InAlSb2 in P-4m2, at 2 GPa / r2SCAN / theoretical minimum direct energy gap 1.197 eV
W3Fe5 in P4/mmm / PBEsol+DMFT / largest screened d-shell local moment in the paramagnetic phase 1.506 μ_B / largest instantaneous d-shell magnetic moment 2.169 μ_B